| Compound | Symmetry | System | Functional | Remark | Result |
|---|---|---|---|---|---|
| GaBAs2 | P3m1, trigonal | (0001) biaxial strain, ε = +1.2% | r2SCAN | - | lowest optical phonon at the zone centre (negative if imaginary) 83.81 cm⁻¹; mean lattice thermal conductivity at 300 K 40.66 W/(m K); lattice thermal conductivity across the c axis at 300 K 43.34 W/(m K); lattice thermal conductivity along the c axis at 300 K 35.32 W/(m K); mean lattice thermal conductivity at 300 K with a single isotope of each element 41.94 W/(m K) |
| Ag2ZrCl6 | R-3, rhombohedral | - | r2SCAN+D3(BJ) | doubtful | hole mass (harmonic mean over directions) 2.228 m_e |